First-principles data

With HSE, we obtain for Ga₂In₆As₄SbP₃ [Fmm2] a theoretical electronic band gap of 0.8 eV.